First-principles data

- α-cristobalite SiO$_{2}$(101) slab bearing 4.9 single silanols (≡Si-OH) per square nanometer of surface, band of the bend of OH bonded to La and Si (mixed with the antisymmetric Si-O stretch of O bonded to La and two Si; the highest in wavenumber of 3 such; one mode per cell) at the reacting site after the step La-O-H* + HfCl4 → La-O-HfCl3* + HCl (earlier: LaCp3 binds at O-H and loses Cp as CpH, then H2O replaces the grafted group's Cp with OH, releasing CpH (twice)), lateral cell size 1.6 nm²: r2SCAN+rVV10 (remark: such values missed their lab check in r2SCAN+rVV10; the product may have lower forms) harmonic wavenumber 1039 cm-1